{"compound": "a single Fe adatom on bare RuAl(110)", "method": "RPBE", "remark": "the same calculation in r2SCAN+rVV10 missed its lab check on metal adatoms", "adatom binding energy relative to the free atom (negative = bound) [eV]": -3.569}
{"compound": "a single Mn adatom on Pt(111)", "method": "RPBE", "remark": "the same calculation in r2SCAN+rVV10 missed its lab check on metal adatoms", "adatom binding energy relative to the free atom (negative = bound) [eV]": -3.530}
{"compound": "chlorine adatom on palladium (111)", "method": "RPBE", "remark": "not checked against measurements; the slab's magnetism may be an artefact", "adatom binding energy relative to the free atom (negative = bound) [eV]": -2.750}
{"compound": "a single W adatom on one layer of pseudomorphic Mo on Ta(110)", "method": "r2SCAN+rVV10", "remark": "this method missed its lab check on metal adatoms; the added element's arrangement is assumed", "adatom binding energy relative to the free atom (negative = bound) [eV]": -6.315}
{"compound": "lone O adatom on an octahedrally coordinated (1T) PtS2 monolayer", "method": "HSE06+D3(BJ)//r2SCAN+rVV10", "remark": "not checked against measurements", "adatom binding energy relative to the free atom (negative = bound) [eV]": -3.543}
{"compound": "a single Zn adatom on bare InAs(110)", "method": "r2SCAN+rVV10", "remark": "this method missed its lab check on metal adatoms", "adatom binding energy relative to the free atom (negative = bound) [eV]": -0.991}
{"compound": "isolated Cu adatom on Ag(111) under 3% biaxial compressive strain", "method": "DFT (PBEsol)", "remark": "the same calculation in r2SCAN+rVV10 missed its lab check on metal adatoms", "adatom binding energy relative to the free atom (negative = bound) [eV]": -2.612}
{"compound": "a single Re adatom on bare TaC(100)", "method": "r2SCAN+rVV10", "remark": "this method missed its lab check on metal adatoms; functionals disagree on its spin", "adatom binding energy relative to the free atom (negative = bound) [eV]": -4.267}
{"compound": "isolated Ag adatom on Cu(100) under 1.5% biaxial compressive strain", "method": "RPBE", "remark": "the same calculation in r2SCAN+rVV10 missed its lab check on metal adatoms", "adatom binding energy relative to the free atom (negative = bound) [eV]": -1.889}
{"compound": "a single Cl adatom on Al(100)", "method": "DFT (PBEsol)", "remark": "not checked against measurements", "adatom binding energy relative to the free atom (negative = bound) [eV]": -3.679}
{"compound": "a single Ta adatom on Rh(111) under 3% of biaxial compression", "method": "DFT (PBEsol)", "remark": "the same calculation in r2SCAN+rVV10 missed its lab check on metal adatoms", "adatom binding energy relative to the free atom (negative = bound) [eV]": -8.390}
{"compound": "a single F adatom on Nb(100)", "method": "r2SCAN+rVV10", "remark": "not checked against measurements", "adatom binding energy relative to the free atom (negative = bound) [eV]": -5.983}
{"compound": "a single N adatom on bare TiC(100)", "method": "RPBE", "remark": "not checked against measurements", "adatom binding energy relative to the free atom (negative = bound) [eV]": -5.104}
{"compound": "single O adatom on bare CoSi2(111), ending in a Si-Co-Si trilayer", "method": "rev-vdW-DF2", "remark": "not checked against measurements", "adatom binding energy relative to the free atom (negative = bound) [eV]": -5.623}
{"compound": "Co adatom (single) on Co(0001), top layer Co_3Cr in composition", "method": "RPBE", "remark": "the same calculation in r2SCAN+rVV10 missed its lab check on metal adatoms; the added element's arrangement is assumed", "adatom binding energy relative to the free atom (negative = bound) [eV]": -3.550}
{"compound": "isolated Ni adatom on Ir(111) under 3% biaxial compressive strain", "method": "DFT (PBEsol)", "remark": "the same calculation in r2SCAN+rVV10 missed its lab check on metal adatoms", "adatom binding energy relative to the free atom (negative = bound) [eV]": -4.542}
{"compound": "a single W adatom on Si(111), with one F on each top Si atom", "method": "r2SCAN+rVV10", "remark": "this method missed its lab check on metal adatoms; a lower site may have been missed; the adatom is metastable, as it's lower once it enters or rearranges the surface; an idealized termination", "adatom binding energy relative to the free atom (negative = bound) [eV]": -3.430}
{"compound": "sodium adatom on zinc (0001)", "method": "RPBE", "remark": "the same calculation in r2SCAN+rVV10 missed its lab check on metal adatoms", "adatom binding energy relative to the free atom (negative = bound) [eV]": -0.829}
{"compound": "a single Ge adatom on bare α-quartz SiO2(0001), closed by siloxane bridges", "method": "DFT (PBEsol)", "remark": "not checked against measurements", "adatom binding energy relative to the free atom (negative = bound) [eV]": -0.293}
{"compound": "Ti adatom on bare MgO(100)", "method": "r2SCAN+rVV10", "remark": "this method missed its lab check on metal adatoms", "adatom binding energy relative to the free atom (negative = bound) [eV]": -1.529}
{"compound": "silver adatom on nickel (100)", "method": "r2SCAN+rVV10", "remark": "this method missed its lab check on metal adatoms", "adatom binding energy relative to the free atom (negative = bound) [eV]": -3.096}
{"compound": "a single Pb adatom on graphene", "method": "r2SCAN+rVV10", "remark": "this method missed its lab check on metal adatoms", "adatom binding energy relative to the free atom (negative = bound) [eV]": -0.469}
{"compound": "magnesium adatom on molybdenum (100)", "method": "DFT (PBEsol)", "remark": "the same calculation in r2SCAN+rVV10 missed its lab check on metal adatoms", "adatom binding energy relative to the free atom (negative = bound) [eV]": -2.420}
{"compound": "a single Al adatom on Au(111) under 3% of biaxial compression", "method": "r2SCAN+rVV10", "remark": "this method missed its lab check on metal adatoms", "adatom binding energy relative to the free atom (negative = bound) [eV]": -3.704}